Calculated properties

FeCo2(0001) surface [#164], d_slab = 6.2 Å by optB88-vdW -> net magnetic moment 1.99 μB/atom
GeO2, film with its surfaces parallel to the (001) planes, about 9 Å thick, with selenium in place of the outermost oxygen by PBE -> electron affinity 5.12 eV
Ge4TeSe3, two-dimensional crystal by vdW-DF-cx (remark: doubtful: it includes the strain energy of another functional's geometry) -> energy of mixing from GeSe and GeTe as such sheets 13.18 meV/atom
MoSTe [P63mc], sheet, 5 layers by PET-OMat-S+D3(BJ) (machine-learned potential) -> cleavage energy 0.66 J/m2
Nb2Mo3 [I4/mmm], (110) surface, 6.7 Å film by r²SCAN -> mean distance to the nearest neighbour 2.691 Å, distance between the film's outermost nuclei 4.556 Å, shortest distance between two atoms 2.643 Å
TiO2(B), (100) surface plane, d_slab = 17.6 Å by PBE -> electron affinity 4.68 eV; vs expt.: TiO2 (rutile, P42/mnm): electron affinity 3.9 eV (approximate)
LiAlO2(001) surface [#92], d_slab = 4.7 Å by HSE06@PBE -> electron affinity 2.25 eV
In5P4Sb [#8], neutral Sb on the In site (Sb_In) (site 5 of 5), 30 atoms per supercell by PBE -> mean outward shift of the defect site's first shell of neighbours 0.126 Å, largest shift of a host atom 0.168 Å